DFT results

- TaYN<sub>2</sub> in Pnma, #62, Bi incorporated on the Y sublattice, 1 in 8: HSE03 DOS near E<sub>F</sub> (about ±0.4 eV) 0.157 states/eV per atom
- In<sub>3</sub>Ir<sub>5</sub> in Cmmm, #65, Zn incorporated on the In sublattice (next to 2 In and 10 Ir), 16.7% Zn: r2SCAN DOS near E<sub>F</sub> (about ±0.4 eV) 0.880 states/eV per atom
- Zr<sub>7</sub>Te in Fm-3m, #225, P incorporated on the Te sublattice, 1 in 4: r2SCAN-L DOS near E<sub>F</sub> (about ±0.4 eV) 1.197 states/eV per atom
- Cu<sub>3</sub>Ag in P4/mmm, #123: PBEsol DOS near E<sub>F</sub> (about ±0.4 eV) 0.290 states/eV per atom
- ScRu6P4 in P-6m2, neutral Ru vacancy (11-fold site), 33-atom cell: rMS-RPBEl DOS near E<sub>F</sub> (about ±0.4 eV) 0.483 states/eV per atom
- GaIn<sub>2</sub>Te<sub>2</sub>Se in C2, #5, S incorporated on the Se sublattice, 1 in 5: PBEsol DOS near E<sub>F</sub> (about ±0.4 eV) 0.400 states/eV per atom
- AgCo<sub>4</sub>Hf in F-43m, #216, Rh incorporated on the Co sublattice, 1 in 16: r2SCAN DOS near E<sub>F</sub> (about ±0.4 eV) 0.879 states/eV per atom, spin polarisation of the electronic states near the Fermi level -55.65 %, maximum atom-resolved spin moment 1.773 μ_B
- InAuNi<sub>2</sub>Sb in P3m1, #156, Bi incorporated on the Sb sublattice, 1 in 6: r2SCAN DOS near E<sub>F</sub> (about ±0.4 eV) 0.423 states/eV per atom